First-principles data

[TM] Se1 Zn1, +1% biaxial strain in the (110) plane: strain energy E_s = 1.365 meV atom⁻¹, direction-averaged in-plane stress σ_ip (positive for tension) = 1.267 GPa
[PET-OMat-S (machine-learned potential)] cubic ZrN, -3% biaxial strain in the (111) plane: strain energy E_s = 28.15 meV atom⁻¹, direction-averaged in-plane stress σ_ip (positive for tension) = -13.01 GPa
[r2SCAN+D3(BJ)-ATM] Ag3PS4 (Pmn21), +1.5% biaxial strain in the (001) plane: strain energy E_s = 2.543 meV atom⁻¹, direction-averaged in-plane stress σ_ip (positive for tension) = 1.323 GPa
[DFT (PBEsol)] ordered Cd₀.₅Zn₀.₅S₀.₅Se₀.₅ (Pmm2, no. 25), +1.2% biaxial strain in the (001) plane: strain energy E_s = 1.103 meV atom⁻¹, direction-averaged in-plane stress σ_ip (positive for tension) = 0.718 GPa
[PET-OMat-S (machine-learned potential)] NiRhF6 (R-3), -2.4% biaxial strain in the (0001) plane: strain energy E_s = 2.310 meV atom⁻¹, direction-averaged in-plane stress σ_ip (positive for tension) = -1.291 GPa
[PET-MAD-S 1.6 (machine-learned potential)] zinc-blende MgSe (F-43m), +3.6% shear strain between [001] and [110]: strain energy E_s = 2.899 meV atom⁻¹, shearing stress = 0.954 GPa
[revTPSS] RbKCaH4 (I4mm), +1.8% shear strain between [001] and [100]: strain energy E_s = 0.209 meV atom⁻¹, shearing stress = 0.195 GPa
[MACE-MPA-0+D3(BJ) (machine-learned potential)] MgCd3O4 (P-43m), -1.5% uniaxial strain along [110]: strain energy E_s = 0.679 meV atom⁻¹, uniaxial tensile stress (negative in compression) = -0.962 GPa